Computed values

[r²SCAN] In4PAsSb2 in #160: lowest optical phonon at the zone centre (negative if imaginary) = 30.14 cm⁻¹